crystal	symmetry	functional	mixing enthalpy with respect to F-43m MgS and F-43m CdS [meV/atom]
ordered Mg<sub>0.5</sub>Cd<sub>0.5</sub>S	#115	PET-MAD-S 1.6 (machine-learned potential)	-1.790